Simulation summary

Crystal & Space group & Case & Method & Remark & Result \\
\hline
tetragonal V$_3$Re$_5$ & #123 & - & PET-OMat-S (machine-learned potential) & without LO-TO splitting & highest phonon wavenumber at q = 0 (without LO–TO splitting) 306 cm-1 \\
rhombohedral Sn$_3$Te$_4$ & #166 & - & r²SCAN & - & N(E) within ~0.2 eV of E$_F$ 0.193 states/eV per atom \\
C4H10F4GeS2 & P21/c & at 4.5 GPa & GW (G₀W₀@r2SCAN) & - & calculated bandgap energy 7.53 eV \\
Y2Fe17C3 & R-3m & - & GGA-PBE & - & formation energy from the elements -0.09 eV/atom \\